Simulation summary

We ran r2SCAN+rVV10 on the reaction O-H* + HfCp(NMe2)3 → O-Hf(C5H5)(NMe2)2* + HNMe2 (first ligand exchange) on hydroxylated monoclinic ZrO2(-111), with 4.5 bridging OH per nm² (1.33 nm² cell) and found that its post-reaction bond distance R(Hf-O) of the newly formed bond is 1.95 Å.

We ran PBEsol on HSE06 geometries on the O–Zr complex (O_i–Zr_Y) in cubic yttrium sesquioxide (charge 0, spin 1/2, on the Y site with 6 O at a mean 2.28 Å, about C1 symmetry, nucleus: O with 1 Zr at 2.12 Å, 1 O at 2.17 Å and 3 Y at 2.30 to 2.52 Å, part of the defect and with the most spin) (remark: this charge is never the stable one) and found that its ¹⁷O A_iso is -34.7 MHz, its axial component of the ¹⁷O hyperfine tensor, (A∥ − A_iso)/2 is -78.4 MHz, its ¹⁷O quadrupole coupling constant is -8.48 MHz and its net unpaired spin inside the atomic Voronoi polyhedron is 0.510 electrons.

When a C atom (bonded to 3 H and Hf) of intact adsorbed Hf(MeCp)2Me(OMe) on SiO2 (amorphous, 4.1 surface F per nm²) (coverage 0.69 × 10¹⁴ cm⁻²) is calculated with HSE06 ΔSCF on r2SCAN+rVV10 geometries (remark: not checked against measurements; one small patch, and a learned potential made the glass; the surface is metastable, as it has a lower form; partly dissociated, with a bond stretched by over 18%), the core-level C 1s binding-energy shift (relative to C bonded to 3 H and Hf in gaseous Hf(MeCp)2Me(OMe)) is 0.35 eV.

We ran harmonic transition-state theory on RPBE//rev-vdW-DF2 on the reaction Ni(Me-amd)2* → Ni(CH3NC(CH3)NCH2)(Me-amd)* + H* on Ni/Si-terminated NiSi(111) precovered with 2.6 Si per nm² (1.54 nm² cell, Me-amd: N,N'-dimethylacetamidinate) (remark: the saddle has no imaginary mode on a rigid slab; DFT didn't follow the whole path; may be too fast, as any rise to the separated fragments isn't counted) and found that its log10 of the reaction probability per gas-surface collision at 300 °C is -14.9.

We ran r2SCAN+rVV10 on an MFM capacitor of tetragonal (P4mm) PbZr0.5Ti0.5O3 (001) with its Ir-terminated IrAl(001) top and bottom electrodes shorted (17 cation planes thick, ending in (Zr,Ti)O2, ordered alloy, CsCl-type IrAl strained to fit the film, abrupt single-domain model) (remark: not checked against measurements; the electrode is strained by up to 5.7%; sensitive to the k-mesh; carriers spilled into the film in r2SCAN+rVV10, so barriers and fields reflect a pinned band edge, not the interface) and found that its electric flux density D at mid-thickness of the film is 72.5 μC/cm2.

We ran HSE06 hybrid DFT on an As_2O≡Ga• centre near the interface of Al2O3 on Ga-terminated GaAs(001) (0.8 Å into the GaAs from interface 1, the upper cation-terminated (001) face of GaAs against Al2O3, total charge 0, reaction: Ga• + H2 → Ga-H + H) (remark: one path at one site in one model; not checked against measurements) and found that its ΔE(∞), reactants and products each at infinite separation is 1.40 eV.

When the reaction Ru(acac)2(CO)2* + O* → Ru(acac)(CO)2* + CH3C(O)2CHC(CH3)O* on Ru(10-15) (acac: acetylacetonate) is calculated with harmonic transition-state theory on rev-vdW-DF2 (remark: this method missed its lab check on barriers; the barrier may be far too high, as the path may not begin at the reactant's lowest pose; DFT didn't follow the whole path), the log10(k_f/s⁻¹) at 200 °C, per site at unit coverages is -3.7, the log10(k_f/s⁻¹) at 300 °C, per site at unit coverages is -0.8 and the log10(k_f/s⁻¹) at 400 °C, per site at unit coverages is 1.3.

When initially unpassivated silver (100) surface with fluorine adsorbed to an areal density of 9.0 atoms/nm² (cell area 1.33 nm²) is calculated with r2SCAN+rVV10 (remark: from a provisional projection), the ICOHP_avg,before of retained Ag–Ag back bonds for surface Ag that ends up bonded to 3 added F is -0.65 eV and the ⟨ICOHP⟩ of intact Ag–Ag backbonds, after modification, surface Ag with 3 added F is -0.54 eV.